{"compound": "Ir₅La₈Ba", "space_group": "C2/m, monoclinic", "method": "r2SCAN", "mean Bader charge (Ba) [e]": 0.41, "mean Bader charge (La) [e]": 1.14, "mean Bader charge (Ir) [e]": -1.90}
{"compound": "Zr3TaFe4", "space_group": "P4/mmm", "method": "r2SCAN", "mean Bader charge (Zr) [e]": 1.24, "mean Bader charge (Ta) [e]": 0.79, "mean Bader charge (Fe) [e]": -1.12}
{"compound": "Pt₃RhSr₂", "space_group": "R-3m, rhombohedral", "method": "r2SCAN", "mean Bader charge (Sr) [e]": 1.36, "mean Bader charge (Rh) [e]": -0.46, "mean Bader charge (Pt) [e]": -0.75}
{"compound": "BaPd5Sb2", "space_group": "Immm", "method": "r2SCAN", "mean Bader charge (Ba) [e]": 1.31, "mean Bader charge (Pd) [e]": -0.37, "mean Bader charge (Sb) [e]": 0.27}
{"compound": "Nb₂Sr₂O₅N", "space_group": "P4/mmm, tetragonal", "method": "r2SCAN", "mean Bader charge (Sr) [e]": 1.62, "mean Bader charge (Nb) [e]": 2.60, "mean Bader charge (O) [e]": -1.36, "mean Bader charge (N) [e]": -1.65}
{"compound": "Ba₂AsF₇", "space_group": "C2/c, monoclinic", "method": "r2SCAN", "mean Bader charge (Ba) [e]": 1.74, "mean Bader charge (As) [e]": 2.05, "mean Bader charge (F) [e]": -0.79}
{"compound": "Al₁₃Co₄", "space_group": "C2/m, monoclinic", "method": "r2SCAN", "mean Bader charge (Co) [e]": -3.96, "mean Bader charge (Al) [e]": 1.22}
{"compound": "In₂Pt₃Pd₃", "space_group": "Pmmm, orthorhombic", "method": "r2SCAN", "mean Bader charge (Pd) [e]": -0.17, "mean Bader charge (Pt) [e]": -0.50, "mean Bader charge (In) [e]": 1.01}
{"compound": "Tl2PbCu2Br6", "space_group": "C2/m", "method": "r2SCAN+rVV10", "mean Bader charge (Tl) [e]": 0.72, "mean Bader charge (Pb) [e]": 1.18, "mean Bader charge (Cu) [e]": 0.50, "mean Bader charge (Br) [e]": -0.60}
{"compound": "Zn₃Pd₄Si", "space_group": "I4/mmm, tetragonal", "method": "r2SCAN", "mean Bader charge (Pd) [e]": -0.52, "mean Bader charge (Zn) [e]": 0.50, "mean Bader charge (Si) [e]": 0.57}
{"compound": "ScNi5P", "space_group": "P4/mmm", "method": "r2SCAN", "mean Bader charge (Sc) [e]": 1.52, "mean Bader charge (Ni) [e]": -0.24, "mean Bader charge (P) [e]": -0.35}
{"compound": "beta-palladium chloride", "space_group": "R-3, rhombohedral", "method": "r2SCAN+rVV10", "mean Bader charge (Pd) [e]": 0.68, "mean Bader charge (Cl) [e]": -0.34}